DFT results

ordered W0.5Mo0.5Te2 (P-6m2) / PBE (remark: doubtful: it includes the strain energy of another functional's geometry) / E_f -0.15 eV per atom
FeNiB2 (Pmc2_1) / r²SCAN (remark: doubtful: it includes the strain energy of another functional's geometry) / E_f -0.21 eV per atom
TaTi4N5 (P-6m2) / PBE (remark: doubtful: it includes the strain energy of another functional's geometry) / E_f -1.56 eV per atom
orthorhombic tungsten monoboride / LAK (remark: doubtful: it includes the strain energy of another functional's geometry) / E_f -0.28 eV per atom [experiment: WB (tetragonal, I41/amd): formation enthalpy = -0.368 eV/atom (298 K)]
WMoS2Te2 (P-6m2) / optB88-vdW / E_f -0.51 eV per atom
ZnPbSSe (P3m1) / TPSS (remark: doubtful: it includes the strain energy of another functional's geometry) / E_f -0.47 eV per atom
PtRu2Ni (P-6m2) / PBE / E_f 0.15 eV per atom
TiWCP (R3m) / r²SCAN / E_f -0.58 eV per atom